Within MACE-MPA-0 (machine-learned potential), rhombohedral Co<sub>3</sub>Ni<sub>2</sub> (space group R-3m) is found to have an elastic constant C<sub>44</sub> of 88.33 GPa, a VRH Poisson's ratio of 0.289, a polycrystalline longitudinal sound velocity of 6.156 km/s, a transverse sound velocity v<sub>t</sub> of the polycrystalline aggregate of 3.355 km/s and a Debye temperature from elastic constants of 502.2 K.

Ta3Ir4Al (space group P4/mmm) was studied in MACE-MPA-0 (machine-learned potential), where its elastic constant C<sub>44</sub> equals 113.5 GPa, its VRH Poisson's ratio equals 0.318, its polycrystalline longitudinal sound velocity equals 4.926 km/s, its transverse sound velocity v<sub>t</sub> of the polycrystalline aggregate equals 2.544 km/s and its Debye temperature from elastic constants equals 340.0 K.

Within PET-OMat-S (machine-learned potential), tetragonal RuNi<sub>2</sub>Pt<sub>2</sub>Pd (space group P4/mmm) is found to have an elastic constant C<sub>44</sub> of 120.9 GPa, a VRH Poisson's ratio of 0.311, a polycrystalline longitudinal sound velocity of 4.817 km/s, a transverse sound velocity v<sub>t</sub> of the polycrystalline aggregate of 2.525 km/s and a Debye temperature from elastic constants of 351.4 K.

BaAgGa3 (space group I4mm) was studied in PET-OMat-S (machine-learned potential), where its elastic constant C<sub>44</sub> equals 27.03 GPa, its VRH Poisson's ratio equals 0.277, its polycrystalline longitudinal sound velocity equals 3.425 km/s, its transverse sound velocity v<sub>t</sub> of the polycrystalline aggregate equals 1.904 km/s and its Debye temperature from elastic constants equals 219.2 K.

Within PBEsol, trigonal RbGaBiH (space group P3m1) is found to have an elastic constant C<sub>44</sub> of 12.67 GPa, a VRH Poisson's ratio of 0.256, a polycrystalline longitudinal sound velocity of 2.722 km/s, a transverse sound velocity v<sub>t</sub> of the polycrystalline aggregate of 1.560 km/s and a Debye temperature from elastic constants of 171.8 K.

Within WC, tetragonal Mg<sub>2</sub>GeTe<sub>4</sub> (space group I-42m) (at the lattice parameters of Mg<sub>2</sub>SiTe<sub>4</sub>) (remark: doubtful: the differences between the cells may be largely numerical noise or rounding) is found to have an elastic constant C<sub>44</sub> of 15.70 GPa.

CdOsCl6 (space group R-3) was studied in SevenNet-0 (machine-learned potential), where its elastic constant C<sub>44</sub> equals 9.82 GPa, its VRH Poisson's ratio equals 0.310, its polycrystalline longitudinal sound velocity equals 2.873 km/s, its transverse sound velocity v<sub>t</sub> of the polycrystalline aggregate equals 1.506 km/s and its Debye temperature from elastic constants equals 173.1 K.

rhombohedral Cs<sub>6</sub>BiSbSe<sub>6</sub> (space group R3m) was studied in PET-OMAD-S (machine-learned potential), where its elastic constant C<sub>44</sub> equals 7.19 GPa, its VRH Poisson's ratio equals 0.281, its polycrystalline longitudinal sound velocity equals 2.029 km/s, its transverse sound velocity v<sub>t</sub> of the polycrystalline aggregate equals 1.121 km/s and its Debye temperature from elastic constants equals 109.4 K.

B2 VRu (space group Pm-3m) (relaxed from P4/mmm) was studied in LDA, where its elastic constant C<sub>44</sub> equals 109.2 GPa, its relative energy E<sub>rel</sub> vs. the CsCl-type polymorph equals 0.00 meV per atom, its VRH Poisson's ratio equals 0.370, its polycrystalline longitudinal sound velocity equals 6.349 km/s, its transverse sound velocity v<sub>t</sub> of the polycrystalline aggregate equals 2.887 km/s and its Debye temperature from elastic constants equals 413.8 K.

trigonal V<sub>4</sub>MoSi<sub>3</sub>C<sub>8</sub> (space group P3m1) was studied in PET-OMat-S (machine-learned potential), where its elastic constant C<sub>44</sub> equals 47.36 GPa, its VRH Poisson's ratio equals 0.340, its polycrystalline longitudinal sound velocity equals 8.105 km/s, its transverse sound velocity v<sub>t</sub> of the polycrystalline aggregate equals 3.991 km/s and its Debye temperature from elastic constants equals 594.0 K.

Within MACE-MPA-0 (machine-learned potential), hexagonal Ta<sub>2</sub>Co<sub>3</sub>Si (space group P6<sub>3</sub>/mmc) is found to have an elastic constant C<sub>44</sub> of 86.91 GPa, a VRH Poisson's ratio of 0.299, a polycrystalline longitudinal sound velocity of 5.798 km/s, a transverse sound velocity v<sub>t</sub> of the polycrystalline aggregate of 3.103 km/s and a Debye temperature from elastic constants of 441.4 K.

hexagonal MoCr<sub>2</sub>AlC<sub>2</sub> (space group P6<sub>3</sub>/mmc) was studied in PET-OMat-S (machine-learned potential), where its elastic constant C<sub>44</sub> equals 92.08 GPa, its VRH Poisson's ratio equals 0.265, its polycrystalline longitudinal sound velocity equals 7.053 km/s, its transverse sound velocity v<sub>t</sub> of the polycrystalline aggregate equals 3.987 km/s and its Debye temperature from elastic constants equals 590.5 K.

trigonal In<sub>5</sub>GaN<sub>5</sub>As (space group P3m1) was studied in PET-OMAD-S (machine-learned potential), where its elastic constant C<sub>44</sub> equals 21.08 GPa, its VRH Poisson's ratio equals 0.377, its H<sub>V</sub> (empirical estimate) equals 4.469 GPa, its polycrystalline longitudinal sound velocity equals 4.745 km/s, its transverse sound velocity v<sub>t</sub> of the polycrystalline aggregate equals 2.112 km/s and its Debye temperature from elastic constants equals 279.0 K.

Within PET-OMat-S (machine-learned potential), tetragonal ZnMnGe (space group P4/nmm) (remark: not the ground state) is found to have an elastic constant C<sub>44</sub> of 39.42 GPa, a VRH Poisson's ratio of 0.296, a polycrystalline longitudinal sound velocity of 4.927 km/s, a transverse sound velocity v<sub>t</sub> of the polycrystalline aggregate of 2.650 km/s and a Debye temperature from elastic constants of 358.5 K.

Within SevenNet-l3i5 (machine-learned potential), tetragonal LaRhPtSi<sub>2</sub> (space group P4/nmm) is found to have an elastic constant C<sub>44</sub> of 47.69 GPa, a VRH Poisson's ratio of 0.359, a polycrystalline longitudinal sound velocity of 4.665 km/s, a transverse sound velocity v<sub>t</sub> of the polycrystalline aggregate of 2.186 km/s and a Debye temperature from elastic constants of 279.4 K.

Ga6P3AsSb2 (space group P3m1) was studied in PET-MAD-S 1.6 (machine-learned potential), where its elastic constant C<sub>44</sub> equals 36.68 GPa, its VRH Poisson's ratio equals 0.240, its H<sub>V</sub> (empirical estimate) equals 6.089 GPa, its polycrystalline longitudinal sound velocity equals 4.901 km/s, its transverse sound velocity v<sub>t</sub> of the polycrystalline aggregate equals 2.866 km/s and its Debye temperature from elastic constants equals 330.9 K.

tetragonal Zr<sub>3</sub>MoC<sub>4</sub> (space group I4/mmm) was studied in PET-MAD-S 1.6 (machine-learned potential), where its elastic constant C<sub>44</sub> equals 105.7 GPa, its VRH Poisson's ratio equals 0.255, its polycrystalline longitudinal sound velocity equals 7.663 km/s, its transverse sound velocity v<sub>t</sub> of the polycrystalline aggregate equals 4.393 km/s and its Debye temperature from elastic constants equals 630.1 K.

Within LDA, MgHg3S4 (space group P-43m) is found to have an elastic constant C<sub>44</sub> of 18.47 GPa, a VRH Poisson's ratio of 0.416, a polycrystalline longitudinal sound velocity of 3.574 km/s, a transverse sound velocity v<sub>t</sub> of the polycrystalline aggregate of 1.356 km/s and a Debye temperature from elastic constants of 158.5 K.

MnFe2Ni (space group P4/mmm) was studied in MEAM (force field), where its elastic constant C<sub>44</sub> equals 69.77 GPa, its VRH Poisson's ratio equals 0.356, its polycrystalline longitudinal sound velocity equals 5.397 km/s, its transverse sound velocity v<sub>t</sub> of the polycrystalline aggregate equals 2.549 km/s and its Debye temperature from elastic constants equals 375.1 K.

tetragonal Cu<sub>3</sub>NbTe<sub>4</sub> (space group I-42m) was studied in PBEsol, where its elastic constant C<sub>44</sub> equals 7.91 GPa, its VRH Poisson's ratio equals 0.432, its polycrystalline longitudinal sound velocity equals 3.401 km/s, its transverse sound velocity v<sub>t</sub> of the polycrystalline aggregate equals 1.180 km/s and its Debye temperature from elastic constants equals 134.4 K.

Ti2MnIr2PdIn2 (space group P-4m2) was studied in PET-OMat-S (machine-learned potential), where its elastic constant C<sub>44</sub> equals 87.46 GPa, its VRH Poisson's ratio equals 0.353, its polycrystalline longitudinal sound velocity equals 4.617 km/s, its transverse sound velocity v<sub>t</sub> of the polycrystalline aggregate equals 2.203 km/s and its Debye temperature from elastic constants equals 293.9 K.

tetragonal RuAuCd<sub>2</sub>In<sub>2</sub> (space group P4/mmm) was studied in PBEsol, where its elastic constant C<sub>44</sub> equals 19.73 GPa, its VRH Poisson's ratio equals 0.391, its polycrystalline longitudinal sound velocity equals 3.446 km/s, its transverse sound velocity v<sub>t</sub> of the polycrystalline aggregate equals 1.460 km/s and its Debye temperature from elastic constants equals 176.0 K.

Within SevenNet-0 (machine-learned potential), Mg3S2Te (space group P63mc) is found to have an elastic constant C<sub>44</sub> of 14.96 GPa, a VRH Poisson's ratio of 0.336, a polycrystalline longitudinal sound velocity of 4.860 km/s, a transverse sound velocity v<sub>t</sub> of the polycrystalline aggregate of 2.415 km/s and a Debye temperature from elastic constants of 270.6 K.

Within MACE-MPA-0 (machine-learned potential), hexagonal Ir<sub>9</sub>Pt (space group P-6m2) is found to have an elastic constant C<sub>44</sub> of 90.55 GPa, a VRH Poisson's ratio of 0.335, a polycrystalline longitudinal sound velocity of 4.986 km/s, a transverse sound velocity v<sub>t</sub> of the polycrystalline aggregate of 2.483 km/s and a Debye temperature from elastic constants of 339.7 K.

tetragonal La<sub>2</sub>TiZnSb<sub>2</sub>O<sub>2</sub> (space group P-4m2) was studied in SevenNet-l3i5 (machine-learned potential), where its elastic constant C<sub>44</sub> equals 17.41 GPa, its VRH Poisson's ratio equals 0.359, its polycrystalline longitudinal sound velocity equals 3.728 km/s, its transverse sound velocity v<sub>t</sub> of the polycrystalline aggregate equals 1.748 km/s and its Debye temperature from elastic constants equals 209.4 K.

Within PET-OMat-S (machine-learned potential), In2B2Al3As7 (space group R3m) is found to have an elastic constant C<sub>44</sub> of 33.66 GPa, a VRH Poisson's ratio of 0.279, a H<sub>V</sub> (empirical estimate) of 5.198 GPa, a polycrystalline longitudinal sound velocity of 4.981 km/s, a transverse sound velocity v<sub>t</sub> of the polycrystalline aggregate of 2.757 km/s and a Debye temperature from elastic constants of 324.2 K.

PtAu4Ag4 (space group I4/mmm) was studied in PET-MAD-S 1.6 (machine-learned potential), where its elastic constant C<sub>44</sub> equals 34.95 GPa, its VRH Poisson's ratio equals 0.390, its polycrystalline longitudinal sound velocity equals 3.207 km/s, its transverse sound velocity v<sub>t</sub> of the polycrystalline aggregate equals 1.363 km/s and its Debye temperature from elastic constants equals 177.2 K.

Within HSE06, cubic Mn<sub>4</sub>C (space group Pm-3m) (at the lattice parameters of Mn<sub>4</sub>N) is found to have an elastic constant C<sub>44</sub> of 81.96 GPa, a maximum atom-resolved spin moment of 4.336 μ_B, a VRH Poisson's ratio of 0.281, a polycrystalline longitudinal sound velocity of 5.449 km/s, a transverse sound velocity v<sub>t</sub> of the polycrystalline aggregate of 3.005 km/s and a Debye temperature from elastic constants of 419.1 K.

tetragonal Ni<sub>2</sub>Ir<sub>4</sub>GaAl (space group P4/mmm) was studied in r2SCAN+rVV10 (remark: doubtful), where its elastic constant C<sub>44</sub> equals 127.2 GPa, its orbital contribution to the magnetic moment of the most magnetic element equals 0.014 μ_B, its VRH Poisson's ratio equals 0.347, its polycrystalline longitudinal sound velocity equals 4.994 km/s, its transverse sound velocity v<sub>t</sub> of the polycrystalline aggregate equals 2.419 km/s and its Debye temperature from elastic constants equals 343.9 K.

tetragonal calcium orthostannate (space group I4/mmm) (under 16 GPa) was studied in HSE06, where its elastic constant C<sub>44</sub> equals 75.54 GPa, its transverse sound velocity v<sub>t</sub> of the polycrystalline aggregate equals 4.268 km/s and its Debye temperature from elastic constants equals 612.3 K.

tetragonal NbNi<sub>8</sub> (space group I4/mmm) was studied in SevenNet-l3i5 (machine-learned potential), where its elastic constant C<sub>44</sub> equals 87.20 GPa, its VRH Poisson's ratio equals 0.348, its polycrystalline longitudinal sound velocity equals 5.553 km/s, its transverse sound velocity v<sub>t</sub> of the polycrystalline aggregate equals 2.678 km/s and its Debye temperature from elastic constants equals 397.4 K.

Within PET-OMAD-S (machine-learned potential), PbMgSnS3 (space group P3m1) is found to have an elastic constant C<sub>44</sub> of 40.48 GPa, a VRH Poisson's ratio of 0.313, a polycrystalline longitudinal sound velocity of 4.168 km/s, a transverse sound velocity v<sub>t</sub> of the polycrystalline aggregate of 2.173 km/s and a Debye temperature from elastic constants of 257.5 K.